[HSE06 ΔSCF] a-Al₂O₃/a-InGaZnO₄ stack, O atom (bonded to 3 Al at 1.73 to 1.94 Å; 2.5 Å from the defect's centre; 5.1 Å into the amorphous Al2O3 from the interface) at an O vacancy (charge +2; 5.1 Å into the amorphous Al2O3 from the interface) in a stack (remark: atoms' shifts narrowly missed their lab check; one small model of the interface; includes a wider rearrangement of the stack): core-level shift (CLS) of O 1s from its mean binding energy inside the pristine (defect-free) amorphous Al₂O₃ = 0.36 eV
[PBEsol ΔSCF on r2SCAN+rVV10 geometries] pristine Al(111), O atom (bonded to H and C, and to Al of the surface) of intact adsorbed hexafluoroacetylacetone (enol), at a coverage of 0.91/nm² (remark: not checked against measurements): core-level O 1s binding-energy shift (relative to O bonded to H and C in gaseous Hhfac, after adding the adsorbate-free surface's work function) = -2.45 eV
[HSE06 ΔSCF on r2SCAN+rVV10 geometries] pristine (1̄11) facet of m-ZrO₂, O atom (in C3H5O2; bonded to C, and to Zr of the surface; one of 2 alike) of reacted EtCOOH (split into C3H5O2 (on Zr) and H (on O)), at a coverage of 0.75/nm² (remark: not checked against measurements; other products may be lower): O 1s chemical shift referenced to O bonded to C in gas-phase EtCOOH = -1.15 eV
[HSE06 ΔSCF] SiO₂/Si₃N₄ interface, O atom (bonded to 3 Si at 1.74 to 1.96 Å; 4.2 Å from the defect's centre; 1.8 Å into the amorphous SiO2 from the interface) at an O vacancy (charge +2; 5.1 Å into the amorphous SiO2 from the interface) in a stack (remark: atoms' shifts narrowly missed their lab check; one small model of the interface): core-level shift (CLS) of O 1s from its mean binding energy inside the pristine (defect-free) amorphous SiO₂ = 2.80 eV
[r2SCAN ΔSCF on r2SCAN+rVV10 geometries] α-cristobalite SiO2(101) with 4.9 single silanols per nm², O atom (in C4H10O2Sb; bonded to C and Sb) of the adsorbed product of the step O-H* + Sb(OEt)3 → O-Sb(OEt)2* + EtOH, coverage 0.61 per nm² (remark: not checked against measurements; the product may have lower forms; less sure, as electrons probably drifted into a level that the hole pulls down): core-level O 1s binding-energy shift (relative to O bonded to C and Sb in gaseous Sb(OEt)3) = -0.14 eV, final-state (screening) part of the O 1s shift (relative to O bonded to C and Sb in gaseous Sb(OEt)3) = -0.58 eV
[PBEsol ΔSCF on HSE06 geometries] HfO₂/SiO₂/Si(001), O atom (bonded to 2 Si at 1.60 to 1.61 Å with an angle of 135°; 4.0 Å from the defect's centre; 2.3 Å into the amorphous SiO2 from the SiO2/HfO2 interface nearest the channel's lower face) at an O vacancy (charge 0; 2.5 Å into the amorphous SiO2 from the Si/SiO2 interface at the channel's lower face) in a stack (remark: atoms' shifts narrowly missed their lab check; one small model of the interface; atoms move off their sites): O 1s binding energy shift with respect to the average peak position within the amorphous SiO₂ on top of the channel without the defect = 0.12 eV, initial-state part of the O 1s shift relative to the mean line inside the amorphous SiO₂ on the channel's upper face without the defect = 0.06 eV, O 1s shift, final-state (screening) part, relative to the mean line inside the defect-free amorphous SiO₂ on the upper face of the channel = 0.06 eV
[r2SCAN ΔSCF on HSE06 geometries] a-ZrO₂/a-Al₂O₃ stack, O atom (bonded to 1 Al at 1.76 Å and 2 Zr at 2.04 to 2.24 Å; 2.0 Å from the defect's centre; 0.6 Å into the amorphous Al2O3 from the interface) at an O vacancy (charge +2; 2.0 Å into the amorphous Al2O3 from the interface) in a stack (remark: atoms' shifts narrowly missed their lab check; one small model of the interface; includes a wider rearrangement of the stack): O 1s BE shift vs. the same atom without the defect = 0.12 eV
[r2SCAN ΔSCF] amorphous Ga-Zn mixed oxide with a molar Ga-to-Zn ratio of 1:5, O atom (neighbours Zn at 1.94 Å (which has 4 O), Zn at 1.97 Å (4 O), Zn at 1.98 Å (4 O), Zn at 2.05 Å (3 O); 2.85 Å from the defect) at an O vacancy (charge 0; the missing O was bonded to 4 Zn; nearest metals Zn at 1.3 Å, Zn at 1.7 Å, Zn at 1.8 Å, Zn at 2.9 Å and Zn at 3.5 Å) (remark: not checked against measurements; a learned potential made the glass): ΔEB(O 1s) with respect to the pristine-film O average = -0.44 eV